First-principles data

## Ba2MgAu4Sn3 (#115)
DFT (r2SCAN) results
interband contribution to ε2 at 3 eV: 10
interband contribution to ε2 at 5 eV: 6.2

## Sc5Mg4Rh (P4/mmm)
DFT (r2SCAN) results
interband contribution to ε2 at 3 eV: 8.7
interband contribution to ε2 at 5 eV: 7.4